crystal & symmetry & system & method & result \\
\hline
intermetallic TiRuNiAl & F$\bar{4}$3m, cubic & Mn$_{Ni}$, 1 out of 8 & hybrid DFT (HSE06) & density of states within about 0.4 eV of the Fermi level 0.413 states/eV per atom \\
scandium aluminum indium selenide Sc$_2$AlInSe$_6$ & Cm, monoclinic & - & r2SCAN+D3(BJ) & formation energy -1.33 eV/atom \\
niobium boride Nb$_2$B$_3$ & Cmcm, orthorhombic & Zr$_{Nb}$ (7-fold site), 12.5% Zr substitution & vdW-DF2 & density of states within about 0.4 eV of the Fermi level 0.292 states/eV per atom \\
indium aluminum antimonide In$_2$AlSb$_3$ & Pmmn, orthorhombic & (010)-oriented surface, t$_{film}$ = 11.7 Å & HISS & computed band gap 0.00 eV \\